{"compound": "Mo1 N4 Ti4 (100) surface", "space_group": "No. 87", "system": "9.9 Å film", "method": "PET-OMat-S (machine-learned potential)", "surface energy [J/m²]": 2.14}
{"compound": "Hf1 N4 Nb1 Zr2", "space_group": "No. 123", "system": "Ti atom occupying a Zr lattice site, 1 in 8", "method": "PBEsol", "substitution energy [eV]": 0.19}
{"compound": "Co4 Ni1 Pd1", "space_group": "No. 38", "method": "PET-OMat-S (machine-learned potential)", "energy of formation [eV per atom]": 0.04}
{"compound": "Co4CuPt3Ni6", "space_group": "P1", "method": "MACE-MPA-0 (machine-learned potential)", "energy of formation [eV per atom]": -0.03}
{"compound": "FeCoPdNi", "space_group": "P4mm", "method": "r2SCAN", "density of states within about 0.4 eV of the Fermi level [states/eV per atom]": 0.777, "spin polarisation near the Fermi level [%]": -63.17, "largest spin moment on one atom [μB]": 3.112}
{"compound": "As3 B1 In4 N2", "space_group": "No. 8", "method": "r2SCAN", "density of states within about 0.4 eV of the Fermi level [states/eV per atom]": 0.136}
{"compound": "Y5SiSe5", "space_group": "C2/m", "system": "(100) surface, 12.1 Å film", "method": "r²SCAN+SOC", "remark": "doubtful: it includes the strain energy of another functional's geometry", "surface energy [J/m²]": 1.25}
{"compound": "Mg2 O3 Sr1 (010) surface", "space_group": "No. 71", "system": "6.2 Å film", "method": "PBEsol+D3", "calculated smallest direct gap [eV]": 2.266}